Simulation summary

With DFT-HSE06, we obtain for Ac2SeSBr2 in P-4m2 (remark: doubtful: it includes the strain energy of another functional's geometry) a mixing enthalpy with respect to P4/nmm AcSBr and P4/nmm AcSeBr of 11.03 meV per atom.